a CaPtAs(110) slab in Pmc21 (slab thickness = 3.9 Å) was studied in r2SCAN meta-GGA, where its calculated minimum direct band gap equals 0.774 eV.